Simulation summary

a tetragonal BaMg$_2$AgGa(100) slab [#107] (film thickness 7.0 Å) was studied in MACE-MPA-0 (machine-learned potential), where its specific surface energy equals 0.63 J/m². a tetragonal HfNb$_2$CN$_2$(110) slab [#107] (film thickness 11.1 Å) was studied in DFT-HSE06 (remark: doubtful: it includes the strain energy of another functional's geometry), where its specific surface energy equals 1.45 J/m².